Task: estimate the optB88-vdW//rev-vdW-DF2 result for the reaction Ru(acac)2(CO)2* + O* → Ru(acac)(CO)2* + CH3C(O)2CHC(CH3)O* on Ru(10-15) precovered with 5.9 O per nm² (1.69 nm² cell, acac: acetylacetonate) (remark: the same calculation in rev-vdW-DF2 missed its lab check on clean surfaces' barriers; the barrier may be too high, as the path starts above the reactants' lowest state; the saddle has no imaginary mode on a rigid slab; the layer rearranges into a higher form than its reference, and a lower one may exist; the search may have missed a lower arrangement of the layer; the clean surface was searched harder than the layer; DFT didn't follow the whole path; the clean surface's cell may differ in width; the clean surface's value is doubtful; it binds differently on the clean surface).
Answer: difference in gas-referenced transition-state energy between the covered and clean surfaces (covered − clean) 2.77 eV

Task: estimate the RPBE//rev-vdW-DF2 result for the reaction AlH3(N(CH3)3)* → AlH2(N(CH3)3)* + H* on Al-terminated Al3Ti(110) precovered with 7.1 Br per nm² (slab area 1.4 × 10⁻¹⁴ cm² per cell) (remark: the layer has a lower arrangement that the search missed; the surface itself rearranges; the layer rearranges into a higher form than its reference, and a lower one may exist; the search may have missed a lower arrangement of the layer; may include a further rebuilding of the surface; it binds differently on the clean surface).
Answer: difference in gas-referenced transition-state energy between the covered and clean surfaces (covered − clean) 1.19 eV

Q: What does r2SCAN+rVV10//rev-vdW-DF2 give for *HCHO → *HCO + *H on Mo(110) predosed with fluorine to 10.7 atoms nm⁻² (slab area 1.12 × 10⁻¹⁴ cm² per cell) (remark: the same calculation in rev-vdW-DF2 missed its lab check on clean surfaces' barriers; the layer has a lower arrangement that the search missed; the layer rearranges into a higher form than its reference, and a lower one may exist)?
A: The difference in gas-referenced transition-state energy between the covered and clean surfaces (covered − clean) is 0.40 eV.

Q: What does r2SCAN+rVV10//rev-vdW-DF2 give for the surface reaction Al(CH₃CH(CH₂)CH₃)3* -> Al(CH₃CH(CH₂)CH₃)2* + CH₃CH(CH₂)CH₃* on Al₃Sc(111) terminated by both Al and Sc, precovered with 6.9 Cl per nm² (slab area 2.03 × 10⁻¹⁴ cm² per cell) (remark: the same calculation in rev-vdW-DF2 missed its lab check on clean surfaces' barriers; the layer rearranges into a higher form than its reference, and a lower one may exist; it binds differently on the clean surface)?
A: The difference in gas-referenced transition-state energy between the covered and clean surfaces (covered − clean) is 1.37 eV.

Q: What does r2SCAN+rVV10//rev-vdW-DF2 give for the reaction RhCl(PF3)2* + B* → Rh(PF3)2* + BCl* on Rh(111) precovered with 23.5 B per nm² (1.57 nm² cell) (remark: the same calculation in rev-vdW-DF2 missed its lab check on clean surfaces' barriers; the layer has a lower arrangement that the search missed; the barrier may be far too high, as the path may not begin at the reactant's lowest pose; the surface itself rearranges; the layer rearranges into a higher form than its reference, and a lower one may exist; the search may have missed a lower arrangement of the layer; the slab's lower magnetic state isn't used; the clean surface's value is doubtful; the clean surface's cell may differ in width)?
A: The difference in gas-referenced transition-state energy between the covered and clean surfaces (covered − clean) is 0.14 eV.

Q: What does rev-vdW-DF2 give for the reaction CH3CH2I* → CH3CHI* + H* on Ir(111) precovered with 1.9 (MeCp) per nm² (1.61 nm² cell) (remark: this method missed its lab check on clean surfaces' barriers; the barrier may be too high, as the path starts above the reactants' lowest state; the clean surface's cell may differ in width)?
A: The difference in gas-referenced transition-state energy between the covered and clean surfaces (covered − clean) is 0.46 eV.

Task: estimate the rev-vdW-DF2 result for the reaction WOCl4* → WOCl3* + Cl* on Si-terminated tetragonal WSi2(112) precovered with 12.1 O per nm² (1.24 nm² cell) (remark: this method missed its lab check on clean surfaces' barriers; the barrier may be far too high, as the path may not begin at the reactant's lowest pose; the surface itself rearranges; the layer rearranges into a higher form than its reference, and a lower one may exist; may include a further rebuilding of the surface; a lower path, on which other bonds change too, may exist; it binds differently on the clean surface; the clean surface's value is doubtful).
Answer: difference in gas-referenced transition-state energy between the covered and clean surfaces (covered − clean) 2.20 eV

Q: What does RPBE//rev-vdW-DF2 give for the reaction Ni(CH2CHCH2)2* → Ni(CH2CHCH2)(CH2CHCH)* + H* on Ni-terminated δ-Ni2Si(100) (axes b < a < c) precovered with 13.4 Si per nm² (1.05 nm² cell) (remark: the surface itself rearranges; it binds differently on the clean surface)?
A: The difference in gas-referenced transition-state energy between the covered and clean surfaces (covered − clean) is 0.09 eV.

Q: What does r2SCAN+rVV10//rev-vdW-DF2 give for cleavage of Si₂Cl₆* into SiCl₂SiCl₃* + Cl* on a CoSi₂(111) slab terminated by Si and pre-covered by 1.3 diisopropylacetamidinate per nm² (1.49 nm² cell, iPr-amd: N,N'-diisopropylacetamidinate) (remark: the same calculation in rev-vdW-DF2 missed its lab check on clean surfaces' barriers; the clean surface's cell may differ in width)?
A: The difference in gas-referenced transition-state energy between the covered and clean surfaces (covered − clean) is -0.25 eV.

Q: What does r2SCAN+rVV10//rev-vdW-DF2 give for H elimination from adsorbed Si₃H₈ to adsorbed SiH₃SiH₂SiH₂ on Si-terminated RhSi(011) (MnP-type, lattice axes b < a < c) carrying 8.8 Cl/nm² (slab area 1.58 × 10⁻¹⁴ cm² per cell) (remark: the same calculation in rev-vdW-DF2 missed its lab check on clean surfaces' barriers; the barrier may be too low, as DFT didn't follow the whole path; the clean surface was searched harder than the layer)?
A: The difference in gas-referenced transition-state energy between the covered and clean surfaces (covered − clean) is 0.55 eV.

Q: What does rev-vdW-DF2 give for the reaction Al(C2H5)3* → Al(C2H5)2* + C2H5* on Al-terminated RuAl(100) precovered with 1.9 dmbd per nm² (1.61 nm² cell, dmbd: 2,3-dimethylbutadiene) (remark: this method missed its lab check on clean surfaces' barriers; the layer rearranges into a higher form than its reference, and a lower one may exist; the clean surface's cell may differ in width)?
A: The difference in gas-referenced transition-state energy between the covered and clean surfaces (covered − clean) is 1.45 eV.

Q: What does RPBE//rev-vdW-DF2 give for the reaction SiH3CH3* → SiH2CH3* + H* on Si-terminated IrSi(011) (axes b < a < c) precovered with 4.4 PF3 per nm² (slab area 1.57 × 10⁻¹⁴ cm² per cell) (remark: the clean surface's value is doubtful)?
A: The difference in gas-referenced transition-state energy between the covered and clean surfaces (covered − clean) is 0.74 eV.

Task: estimate the RPBE//rev-vdW-DF2 result for the reaction Si3H8* → SiH3SiH2SiH2* + H* on Si-terminated C54-TiSi2(111) precovered with 3.9 (Cp) per nm² (slab area 1.82 × 10⁻¹⁴ cm² per cell) (remark: the layer has a lower arrangement that the search missed; the barrier may be too high, as the path starts above the reactants' lowest state; the barrier may be too low, as DFT didn't follow the whole path; it binds differently on the clean surface; the clean surface's cell may differ in width).
Answer: difference in gas-referenced transition-state energy between the covered and clean surfaces (covered − clean) 2.48 eV

Task: estimate the RPBE//rev-vdW-DF2 result for the reaction SiH3Cl* → SiH2Cl* + H* on Si-terminated NbSi2(10-12) precovered with 13.7 Si per nm² (1.53 nm² cell) (remark: the layer has a lower arrangement that the search missed; it binds differently on the clean surface).
Answer: difference in gas-referenced transition-state energy between the covered and clean surfaces (covered − clean) 1.01 eV

Q: What does RPBE//rev-vdW-DF2 give for the elementary step SiH₃N(CH₃)₂* → N(CH₃)₂* + SiH₃* on the Si-terminated tetragonal MoSi₂(112) slab bearing 8.1 Cl per nm² (slab area 1.24 × 10⁻¹⁴ cm² per cell) (remark: the layer has a lower arrangement that the search missed; the surface itself rearranges; the layer rearranges into a higher form than its reference, and a lower one may exist; may include a further rebuilding of the surface; it binds differently on the clean surface)?
A: The difference in gas-referenced transition-state energy between the covered and clean surfaces (covered − clean) is 4.60 eV.

Task: estimate the r2SCAN+rVV10//rev-vdW-DF2 result for AlH(CH₃)₂* → AlH(CH₃)* + CH₃* on Cp-precovered (3.7 nm⁻²) Al/Ni-terminated NiAl(110) (slab area 1.64 × 10⁻¹⁴ cm² per cell) (remark: the same calculation in rev-vdW-DF2 missed its lab check on clean surfaces' barriers; the barrier may be far too high, as the path may not begin at the reactant's lowest pose; the clean surface's cell may differ in width).
Answer: difference in gas-referenced transition-state energy between the covered and clean surfaces (covered − clean) 0.65 eV

Q: What does optB88-vdW//rev-vdW-DF2 give for the surface reaction Si₃H₈_ad → SiH₃SiH₂SiH₂_ad + H_ad on Si-terminated Mo₃Si(110) in the presence of 7.4 coadsorbed Br per nm² (slab area 1.35 × 10⁻¹⁴ cm² per cell) (remark: the same calculation in rev-vdW-DF2 missed its lab check on clean surfaces' barriers; the layer rearranges into a higher form than its reference, and a lower one may exist; only an estimate, as no saddle converged; it binds differently on the clean surface)?
A: The difference in gas-referenced transition-state energy between the covered and clean surfaces (covered − clean) is 2.61 eV.

Task: estimate the r2SCAN+rVV10//rev-vdW-DF2 result for SiH₂I₂* → SiH₂I* + I* on Co/Si-terminated CoSi(100) with 1.9 EtCp/nm² preadsorbed (slab area 1.56 × 10⁻¹⁴ cm² per cell) (remark: the same calculation in rev-vdW-DF2 missed its lab check on clean surfaces' barriers; the barrier may be too low, as DFT didn't follow the whole path; the slab's lower magnetic state isn't used; the clean surface's cell may differ in width).
Answer: difference in gas-referenced transition-state energy between the covered and clean surfaces (covered − clean) 0.86 eV

Task: estimate the rev-vdW-DF2 result for the reaction Ni(CH2CHCH2)(Cp)* → Ni(cyclo[CCHCHCHCH])(CH2CHCH2)* + H* on Ni/Si-terminated NiSi(111) precovered with 1.9 (Cp) per nm² (1.54 nm² cell) (remark: this method missed its lab check on clean surfaces' barriers; the clean surface's cell may differ in width; it binds differently on the clean surface).
Answer: difference in gas-referenced transition-state energy between the covered and clean surfaces (covered − clean) 0.18 eV

Q: What does RPBE//rev-vdW-DF2 give for the surface reaction Si₂H₆* → SiH₃SiH₂* + H* on CsCl-type RuSi (110), Ru/Si-terminated, carrying 14.4 Si per nm² beforehand (slab area 0.97 × 10⁻¹⁴ cm² per cell) (remark: it binds differently on the clean surface)?
A: The difference in gas-referenced transition-state energy between the covered and clean surfaces (covered − clean) is 2.23 eV.

Task: estimate the RPBE//rev-vdW-DF2 result for Ni(CO)₄(ads) → Ni(CO)₃(ads) + CO(ads) on NiSi₂(111) (Si termination, Si precoverage 15.6 nm⁻²) (slab area 1.15 × 10⁻¹⁴ cm² per cell) (remark: it binds differently on the clean surface).
Answer: difference in gas-referenced transition-state energy between the covered and clean surfaces (covered − clean) 0.09 eV

Q: What does r2SCAN+rVV10//rev-vdW-DF2 give for the TaI₅* + H* → TaI₄* + HI* step on Si-terminated TaSi₂(101̄2) bearing a H precoverage of 13.8 atoms per nm² (slab area 1.53 × 10⁻¹⁴ cm² per cell) (remark: the same calculation in rev-vdW-DF2 missed its lab check on clean surfaces' barriers; the surface itself rearranges; the layer rearranges into a higher form than its reference, and a lower one may exist; the clean surface was searched harder than the layer; only an estimate, as no saddle converged; it binds differently on the clean surface; the clean surface's value is doubtful)?
A: The difference in gas-referenced transition-state energy between the covered and clean surfaces (covered − clean) is 1.26 eV.